Formula  Symmetry  Functional  Result
In5Sb  C2/m  r2SCAN+rVV10  density 7.29 g/cm³; states at Fermi level 0.41 per eV per atom
trigonal Cs4K2Pd3C6  No. 157  HSE06  theoretical band gap 2.50 eV